First-principles data

Q: What does GW (G0W0 from PBE) give for Cd on the Zn site (site 2 of 4) in S7SeZn8 in P-4m2 (Cd doping level: 6.25%)?
A: The calculated widest gap near the Fermi level is 2.869 eV and the calculated gap between filled and empty levels is 2.869 eV.

Task: estimate the r2SCAN result for a neutral Pd vacancy (site 4 of 4) in Ca3MgPd8 in Cm (36-atom cell, from the pure elements).
Answer: formation energy 1.7 eV

Task: estimate the PBEsol+DMFT result for Co7Al in Fm-3m.
Answer: largest lasting moment of a d shell in the paramagnet 0.736 μB and largest instantaneous moment of a d shell 1.651 μB

Q: What does r2SCAN give for In on the Si site in Co2Si2Zr in I4/mmm (sublattice concentration 1/10)?
A: The lattice constant a is 3.757 Å, the lattice constant c is 9.725 Å, the mean distance from the doped site to its 5 nearest neighbours is 2.448 Å and the change in volume per atom is 3.355 %.

Q: What does HSE06 give for Se on the P site (next to 4 Al) in Al2GaInP4 in P2221 (sublattice concentration 1/16) (remark: doubtful: it includes the strain energy of another functional's geometry)?
A: The substitution energy is 0.8 eV.

Task: estimate the LDA result for RuScTa2 in Immm.
Answer: density of states within about 0.2 eV of the Fermi level 0.754 states/eV per atom and mean Fermi velocity 3.935 10⁵ m/s

Task: estimate the r2SCAN result for AsGa4NP2(11-20) in P3m1 (9.3 Å thin film) (remark: doubtful: the cells may differ in a second way, such as a distortion that only some of them made, so their differences needn't come from the stated change).
Answer: electron affinity 3.8 eV

Task: estimate the HSE06 result for a neutral Mo-on-Nb antisite in Mo5Nb in C2/m (36-atom supercell, Nb-rich conditions) (remark: doubtful: it includes the strain energy of another functional's geometry).
Answer: formation energy 0.4 eV